r2SCAN run on Ni₆Zn₅Ge [Cmmm, orthorhombic] finished: resistivity times mean free path along worst axis = 12.7 ×10⁻¹⁶ Ω m²
r²SCAN+rVV10 run on NaGaTeS [I2₁2₁2₁, orthorhombic] finished: volume = 26.7 Å³ per atom
r2SCAN run on Ca₃CuAg [P2₁/m, monoclinic] finished: interband ε2 (0.5 eV) = 68, interband ε2 (0.75 eV) = 45, interband ε2 (1 eV) = 37, interband ε2 (1.25 eV) = 23, interband ε2 (1.5 eV) = 15, interband ε2 (2 eV) = 6.6
r2SCAN run on CaB₂C [P4₂/mbc, tetragonal] finished: formation energy = -0.35 eV per atom
r2SCAN run on Nb₄AuC₂S [P6̄m2, hexagonal] (remark: metallic, and in good metals electrons carry most of the heat) finished: electronic thermal conductivity by Wiedemann Franz at 300 K = 16 W/(m K), bulk over shear modulus = 2.09, longitudinal sound speed = 6.08 km/s, transverse sound speed = 3.29 km/s, mean sound speed = 3.67 km/s, Debye temperature = 449 K, minimum lattice thermal conductivity = 1.2 W/(m K)
r2SCAN run on La₂ZnAl₇ [P4mm, tetragonal] finished: interband ε2 (3 eV) = 20, interband ε2 (5 eV) = 7.0
r²SCAN+rVV10 shifted to the HSE06 gap run on NpSbBr₆ [C2, monoclinic] finished: onset of direct absorption at 1 per μm = 3.50 eV, calculated onset above band gap = 0.32 eV, onset of direct absorption at 10 per μm = 3.99 eV, direct absorption at 589 nm = 0.00 per μm, efficiency of an ideal solar cell 0.5 μm thick by direct absorption = 1.3 %
r2SCAN run on RbAlH₂ [Pnma, orthorhombic] finished: formation energy = -0.25 eV per atom
r²SCAN+U run on Ce₃TaO₆Br₃ [P6₃/m, hexagonal] finished: electrons per atom (filled shells, Ce 5d) = 1.3, band centre from the Fermi level (filled shells, Ce 5d) = -4.01 eV, electrons per atom (filled shells, Ce 4f) = 1.0, band centre from the Fermi level (filled shells, Ce 4f) = -0.86 eV, electrons per atom (filled shells, Ta 5d) = 2.3, band centre from the Fermi level (filled shells, Ta 5d) = -5.13 eV
r2SCAN run on HfTi₄Ta₃N₈ [R3̄m, rhombohedral] finished: resistivity times mean free path along worst axis = 6.72 ×10⁻¹⁶ Ω m²
r2SCAN run on Sc₅Mg [P4/mmm, tetragonal] finished: states at the Fermi level = 0.62 per eV per atom
r2SCAN run on YNiRhSn [F4̄3m, cubic] finished: electrons per atom (filled shells, Y 4d) = 2.3, band centre from the Fermi level (filled shells, Y 4d) = -2.83 eV, electrons per atom (filled shells, Ni 3d) = 8.9, band centre from the Fermi level (filled shells, Ni 3d) = -1.82 eV, electrons per atom (filled shells, Rh 4d) = 8.5, band centre from the Fermi level (filled shells, Rh 4d) = -2.46 eV